When the reaction O-SiH2(NEt2)* + NH2 → O-SiH2(NEtCHMe)* + NH3 (hydrogen abstraction by a radical; following O-H* + SiH2(NEt2)2 → O-SiH2(NEt2)* + HNEt2; the grafted Si is bonded to one O of the surface) on α-cristobalite SiO2(101) with a single-silanol density of 4.9 nm⁻² (calculated in a cell of 1.63 square nanometers) is calculated with rev-vdW-DF2//r2SCAN+rVV10 (remark: not checked against measurements; depends by tenths of an eV on whether the radical is hydrogen-bonded; depends on whether the radical takes a hydrogen bond), the barrier height ΔE‡ referenced to the adsorbed reactant state is -0.03 eV, the transition-state energy relative to the separated reactants is -0.22 eV, the reverse activation energy relative to the adsorbed products is 0.69 eV and the maximum rise in energy from any state to a later one on the full reaction and desorption profile is 0.16 eV.
We ran rev-vdW-DF2//r2SCAN+rVV10 on the reaction PH3(g) → PH2* + H* (dissociative adsorption) at the two atoms of one dimer (bare Ge and bare Ge) on otherwise H-terminated Si(001)-(2×1) (cell cross-section 2.36 nm² parallel to the surface) (remark: r2SCAN+rVV10 missed its lab check on barriers) and found that its forward reaction barrier from the adsorbed state is 0.79 eV, its transition-state energy relative to the separated reactants is -0.07 eV and its reverse activation energy is 1.47 eV.
When the reaction H(g) + CH3* → CH2* + H2(g) (abstraction by a radical) at a surface C atom on 4H-SiC(000-1) that is otherwise covered with H (next to an H-covered C atom, in-plane cell area 0.98 nm²) is calculated with RPBE//r2SCAN+rVV10 (remark: r2SCAN+rVV10 missed its lab check on barriers), the forward reaction barrier from the adsorbed state is 0.07 eV, the transition-state energy relative to the separated reactants is 0.15 eV, the reverse activation energy from the adsorbed products is 0.61 eV and the maximum uphill energy along the full pathway through desorption, from any state to any later one is 0.15 eV.
When the reaction Hf(NMe2)4 → C8H23HfN4* + H* (by C-H scission, on the surface's metal atoms; Hf(NMe2)4 = tetrakis(dimethylamido)hafnium) at a full inhibitor layer of butanethiol (bound by BuSH → C4H9S* + ½ H2; 5.6 per nm²), less one molecule per cell, on TiN (100), bare (cell footprint 1.78 nm²) is calculated with r2SCAN+rVV10 (remark: not checked against measurements; from a constrained structure, not a true saddle; its electronic state is in doubt; the reference layer relaxed to a lower form), the transition-state energy relative to the adsorbed state is 3.40 eV.
When the reaction O-H* + O-AlEt2* → (O)2AlEt* + C2H6 (later ligand exchange; following O-H* + AlEt3 → O-AlEt2* + C2H6; the grafted Al is bonded to one O and one OH of the surface) on hydroxylated α-Al2O3 substrate, (0001) face, bridging OH site density 15.3 nm⁻² (cell cross-section 1.37 nm² parallel to the surface) is calculated with RPBE//r2SCAN+rVV10 (remark: r2SCAN+rVV10 missed its lab check on barriers), the energy barrier is 0.73 eV and the reverse activation energy from the adsorbed products is 2.30 eV.
When the etch step (*Si)2(*SiH)SiH + H2(g) → (*Si)2SiH2 + *SiH2 (H2 breaking the Si-Si dimer bond) on Si(100)-(2×1), with one H on each dimer atom (1.18 nm² cell) is calculated with HSE06-D3(BJ)//r2SCAN+rVV10 (remark: r2SCAN+rVV10 missed its lab check on barriers), the intrinsic barrier from the adsorbed state is 2.48 eV, the transition-state energy relative to the separated reactants is 2.42 eV, the reverse activation energy is 2.65 eV and the overall barrier height, max(E_j − E_i) for state j after state i is 2.48 eV.
When the etch step *RuCl + *Cl → RuCl2(g) (the Ru is an adatom, and takes Cl from the terrace) on Ru(0001) bearing 6.0 terrace Cl per nm² (simulation cell with a 1.01 nm² cross-section parallel to the surface) is calculated with RPBE//r2SCAN+rVV10 (remark: not checked against measurements; its electronic state is in doubt), the reaction barrier is 0.15 eV and the reverse activation energy from the adsorbed products is 0.08 eV.
When the reaction MoO2Cl2 → MoOCl2* + O* at a full inhibitor layer of HCOOH (bound by HCOOH → CHO2* + ½ H2; 7.2 per nm²) on bare Mo(110) (1.54 nm² cell) is calculated with rev-vdW-DF2//r2SCAN+rVV10 (remark: not checked against measurements; from a constrained structure, not a true saddle; the adsorbed precursor is ionized, so this holds only at about one per cell), the transition-state energy relative to the adsorbed state is 0.60 eV.
We ran ωB97M-V//r2SCAN+rVV10 on the reaction NH2* + MeSH → SMe* + NH3 (MeSH = methanethiol) on a-Si3N4 with 4.3 NH2/nm² and 4.3 NH/nm² (cell footprint 1.16 nm²) (remark: r2SCAN+rVV10 missed its lab check on barriers; its edge-sharing tetrahedra may be unusually reactive; one patch of a glass that a learned potential made; the slab has a lower form) and found that its transition-state energy relative to the adsorbed state is 1.14 eV and its transition-state energy relative to the separated reactants is 0.56 eV.
When the reaction Si2H6(g) → SiH3* + SiH3* (dissociative adsorption) at the two atoms of one dimer (bare Si and bare Si) on H-precovered Si(001)-(2×1), reaction site excepted, with one Sb atom in the subsurface directly under the site (cell cross-section 2.36 nm² parallel to the surface) is calculated with r2SCAN+rVV10 (remark: this method missed its lab check on barriers; a lower path may exist), the forward reaction barrier from the adsorbed state is 1.40 eV, the transition-state energy relative to the separated reactants is 0.99 eV, the reverse activation energy is 2.70 eV and the overall kinetic barrier (largest cumulative energy climb between any state and a later one) is 1.40 eV.
When the reaction Ge2H6 → GeH2(GeH3)* + H* on Ge(100)-2×1:H, with a single H on every dimer atom (cell footprint 1.28 nm²) is calculated with r2SCAN+rVV10 (remark: this method missed its lab check on barriers), the transition-state energy relative to the adsorbed state is 1.94 eV and the transition-state energy relative to the separated reactants is 1.56 eV.
When the reaction Hf(OiPr)4 → Hf(OiPr)3* + OiPr* (Hf(OiPr)4 = tetraisopropoxohafnium) on OH-terminated amorphous TiO2 (4.1 OH nm⁻²) (cell footprint 1.46 nm²) is calculated with HSE06-D3(BJ)//r2SCAN+rVV10 (remark: r2SCAN+rVV10 missed its lab check on barriers; a lower path may exist; one patch of a glass that a learned potential made), the transition-state energy relative to the adsorbed state is 0.62 eV and the transition-state energy relative to the separated reactants is -2.37 eV.